{"compound": "MnTiO3", "space_group": "R3c, rhombohedral", "method": "PBEsol", "net magnetic moment [μB per atom]": 0.0}
{"compound": "HfNb2CN2", "space_group": "I4mm", "system": "on the lattice of HfZr2CN2", "method": "PBE", "resistivity times mean free path, ρλ (along c) [10⁻¹⁶ Ω m²]": 120.4}
{"compound": "ordered Mg0.5Zn0.5Te", "space_group": "P-4m2, tetragonal", "system": "(110) in-plane biaxial strain of +1.6%", "method": "HSE06@PBE", "calculated band gap [eV]": 2.1}
{"compound": "Pt4Au3", "space_group": "R3m, rhombohedral", "system": "uniaxial strain ∥ [0001]: +3%", "method": "LDA", "remark": "doubtful", "energy relative to the unstrained cell [meV/atom]": 7.293}